tetragonal dinickel boride in I4/mcm, (001) in-plane biaxial strain of -1% / PET-MAD-S 1.6 (machine-learned potential) / min. optical phonon freq. at Γ (imag. as negative): 113.4 cm-1
Sc2YN3 in Pmmn / DFT (PBEsol) (remark: doubtful) / min. optical phonon freq. at Γ (imag. as negative): 131.9 cm-1